Computed values

We ran r2SCAN + dilute-defect thermodynamics on TiSi (titanium monosilicide) [Pnma] (Ti excess of 0.2 at.%) (remark: this method missed its lab check on diffusion in compounds; uses lower magnetic states in which it wasn't relaxed) and found that its Arrhenius activation energy of D<sub>b</sub> for the Ti antisite-vacancy pair at 300 °C, including defect formation and migration is 1.51 eV.